First-principles data

We ran SevenNet-l3i5 (machine-learned potential) on BaMo2F8 (space group No. 71) (remark: not the ground state) and found that its bulk modulus is 41 GPa.
We ran DFT (r2SCAN) on ordered ZnSe0.25S0.75 (space group No. 8) and found that its bulk modulus is 76 GPa.
We ran SevenNet-0 (machine-learned potential) on MnPt4Co2Ni2 (space group No. 71) and found that its bulk modulus is 201 GPa.
When Y3GaSe6 (space group No. 36) is calculated with MACE-MPA-0 (machine-learned potential), the bulk modulus is 49 GPa.
We ran PET-OMat-S (machine-learned potential) on Ta2Mo2CN3 (space group No. 156) and found that its bulk modulus is 321 GPa.
We ran DFT (PBEsol) on Cr3MnO8 (space group No. 8) and found that its bulk modulus is 189 GPa.
We ran MACE-MPA-0 (machine-learned potential) on BaYPt2P2 (space group No. 164) and found that its bulk modulus is 93 GPa.
When Sr2CaP2O8 (space group No. 166) is calculated with MACE-MPA-0 (machine-learned potential), the bulk modulus is 90 GPa.
We ran PET-OMat-S (machine-learned potential) on CsHSe (space group R3m) and found that its bulk modulus is 8 GPa.
When HfCo2P2 (space group No. 164) is calculated with PET-OMat-S (machine-learned potential), the bulk modulus is 177 GPa.
When CuGaSn (space group R-3m) is calculated with PET-OMAD-S (machine-learned potential), the bulk modulus is 71 GPa.
When BaSr2Cu3As3 (space group No. 155) is calculated with DFT (PBEsol), the bulk modulus is 63 GPa.
We ran PET-MAD-S 1.6 (machine-learned potential) on Hf2Ti4BiSb (space group No. 2) and found that its bulk modulus is 103 GPa.
When TaNb2Si6 (space group No. 21) is calculated with DFT (PBEsol), the bulk modulus is 191 GPa.
When La2PtSi2 (space group C2/m) is calculated with DFT (PBEsol), the bulk modulus is 81 GPa.
When NbTa8 (space group No. 139) is calculated with DFT (PBEsol), the bulk modulus is 204 GPa.
We ran DFT (PBEsol) on W2Cr2CN3 (space group P-6m2) and found that its bulk modulus is 377 GPa.
We ran PET-OMAD-S (machine-learned potential) on Ta2TiSiC4 (space group P3m1) and found that its bulk modulus is 196 GPa.
When MgIrRhAl (space group No. 216) is calculated with vdW-DF2, the bulk modulus is 148 GPa.
We ran DFT (PBEsol) on Nb2Pt3 (space group Immm) and found that its bulk modulus is 260 GPa.
When Sr2CaPdAl3Ge2 (space group No. 38) is calculated with hybrid DFT (HSE06), the bulk modulus is 60 GPa.
We ran PET-MAD-S 1.6 (machine-learned potential) on Sc5ZrSb6 (space group No. 12) and found that its bulk modulus is 70 GPa.
When Fe6SiSn2 (space group P-62m) is calculated with PET-OMat-S (machine-learned potential), the bulk modulus is 111 GPa.
We ran DFT (PBEsol) on Mg2AgInSe4 (space group No. 8) and found that its bulk modulus is 45 GPa.